| Crystal | Symmetry | Theory | Remark | Formation energy [eV per atom] |
|---|---|---|---|---|
| GaBAsSb | R3m | DFT (r2SCAN) | doubtful: it includes the strain energy of another functional's geometry | 0.2 |